anisotropic Eliashberg theory in r2SCAN gives Pd6PH2 (space group Pmma) (spin-orbit: if heavy) a superconducting temperature by anisotropic Eliashberg theory in r2SCAN, with any correction for spin-orbit coupling of 11.0 K.